DFT results

intermetallic CrRh8(110) surface in I4/mmm (11.3 Å thick film) was studied in mBEEF (remark: doubtful: it includes the strain energy of another functional's geometry), where its surface energy equals 2.33 J m⁻².
Within PBEsol, MnPd14Au in P4/mmm is found to have a unit cell dimension a of 5.491 angstrom and a length of lattice vector c of 7.781 angstrom.
Ga substituting for Sn (GaSn) in intermetallic CaPtSn in P31m (substitution level 1/9) was studied in HSE03, where its density of states N(E) averaged over approximately EF ± 0.4 eV equals 0.384 states/eV per atom.
A neutral H interstitial in W2Mo2STe7 in P1 (24-atom cell) was studied in LDA, where its calculated energy gap between occupied and unoccupied states equals 0.000 eV.